Simulation summary

| crystal | symmetry | theory | theoretical E_g [eV] | experiment |
|---|---|---|---|---|
| AgBS2 | No. 161 | r2SCAN+rVV10 | 2.08 | - |
| Na2CaTa2Nb2O8 | No. 57 | HSE06 hybrid DFT | 2.22 | - |
| P4Se5 | Pna21 | HSE06+D3 | 2.23 | - |
| pyrite-type SnO2 | Pa-3 | G0W0 with spin-orbit coupling | 2.91 | SnO2 (rutile, P42/mnm): band gap = 3.5 eV |
| Ti4TeO11 | No. 2 | HSE06 hybrid DFT | 3.89 | - |
| ZnGeN2 | No. 115 | G0W0 with spin-orbit coupling | 2.69 | ZnGeN2 (Pna21): band gap = 3.2 eV |
| NaCoGe2O6 | No. 162 | HSE06 hybrid DFT | 5.08 | - |
| orthorhombic Bi2MoO6 | - | HSE06 hybrid DFT | 3.21 | optical gap = 2.72 eV (direct transition assumed, diffuse reflectance Tauc plot) |
| Zr3SeS5 | No. 157 | DD-RSH-CAM with spin-orbit coupling | 1.65 | - |
| chalcopyrite CdSiAs2 | - | DD-RSH-CAM with spin-orbit coupling | 1.46 | band gap = 1.6 eV |
| YIn2N3 | No. 36 | TASK | 2.25 | - |
| Os4Al4Ge3 | No. 116 | HSE06 hybrid DFT | 1.33 | - |
| KBa2V4Si2N11 | No. 100 | an optimally tuned hybrid with spin-orbit coupling | 1.90 | - |
| Cd3Te2S | No. 36 | HSE06 hybrid DFT | 1.70 | - |
| Li2Zn4O5 | No. 82 | HSE06 hybrid DFT | 3.26 | - |
| Zr3Sn5O16 | No. 65 | DD-r2SCANH with spin-orbit coupling | 4.68 | - |
| BaAg9 | No. 162 | r2SCAN meta-GGA | 0.00 | - |
| Sc6MgB8N3 | No. 164 | r2SCAN meta-GGA | 0.00 | - |
| K6(XeO6)(O2) | P-1 | r2SCAN meta-GGA | 1.23 | - |
| MgTe3 | No. 63 | HSEsol | 0.00 | - |
| CsCl-type LaP | - | r2SCAN meta-GGA | 0.00 | - |
| downeyite (SeO2) | - | HSE06 hybrid DFT | 5.07 | - |
| Lu3YO6 | Ia-3 | HSE06 hybrid DFT | 5.51 | - |
| HfB2O5 | No. 141 | HSE06 hybrid DFT | 6.56 | - |